Simulation summary

| crystal | space group | case | method | remark | A(⁹¹Zr) principal value (smallest in magnitude) [MHz] | A(⁹¹Zr) principal value (middle in magnitude) [MHz] | ⁹¹Zr hyperfine interaction tensor eigenvalue of greatest magnitude [MHz] |
|---|---|---|---|---|---|---|---|
| HfZrO₄ (hafnium zirconium oxide) | Pc, no. 7 | Hᵢ-Al_{Hf} associate, polar orthorhombic phase, Hf and Zr in alternate (001) planes, charge -1, spin 1/2, about C1 symmetry, nucleus: Zr with 7 O at 2.06 to 2.48 Å, with the most spin | HSE06 | hardly checked against measurements for such a metal; this charge is never the stable one; much of the isotropic part may be the PAW potential's error; the isotropic part is numerically unsure by about 3 MHz; the orbital term is left out, and may be large; the isotropic part lacks core polarization | 39.0 | 84.6 | 98.5 |
| m-ZrO₂ | - | Al_{Zr}-Al_{Zr} associate, charge -1, spin 1/2, about C1 symmetry, nucleus: Zr with 7 O at 2.09 to 2.25 Å, 4.0 Å from the atom with the most spin | HSE06 | this charge is never the stable one; the isotropic part is numerically unsure by about 3 MHz; the isotropic part lacks core polarization | 0.16 | 0.35 | -1.91 |